Q: What does r2SCAN give for a missing aluminum atom complexed with a carbon interstitial defect in Al1 Cu3 [Pmmn] (with the a axis shorter than b) (remark: not checked against measurements; a lower pair with a displaced host atom isn't counted; only metastable, as the same atoms are lower as a pair)?
A: The formation energy relative to the most stable C site in the extreme Cu-rich limit, where a native defect has zero formation energy is 1.18 eV, the formation energy relative to the most stable C site in the extreme Al-rich limit, where a native defect has zero formation energy is 1.74 eV and the formation energy relative to the most stable C site, at the midpoint of the chemical potential range is 1.46 eV.

Q: What does PBEsol give for a missing titanium atom complexed with a carbon interstitial defect in Al3 Ti1 [I4/mmm] (D022 structure) (remark: not checked against measurements; probably only metastable against splitting into two defects)?
A: The formation energy relative to the most stable C site in the extreme Al-rich limit, where a native defect has zero formation energy is 1.03 eV, the formation energy relative to the most stable C site in the extreme Ti-rich limit, where a native defect has zero formation energy is 2.90 eV and the formation energy relative to the most stable C site, at the midpoint of the chemical potential range is 1.97 eV.

Task: estimate the RPBE result for a single vacancy complexed with a carbon interstitial defect in Ru [P63/mmc] (remark: not checked against measurements).
Answer: defect formation energy relative to the lowest-energy C site 1.78 eV